SiO₂ on (001) silicon, added Sb atom (bonded to 3 O at 1.92 to 1.98 Å; 3.0 Å into the amorphous SiO2 from the interface) at a Si dangling bond (backed by three O) with Sb in place of the Si (charge 0; 3.0 Å into the amorphous SiO2 from the interface) in a stack; PBEsol ΔSCF on HSE06 geometries (remark: atoms' shifts narrowly missed their lab check; one small model of the interface; a final state kept from drawing electrons into an empty level); difference of the Sb 3d binding energy from that of gaseous SbH3 (the solid's counted from the valence band maximum of Si, and the gas's from the vacuum level) -4.70 eV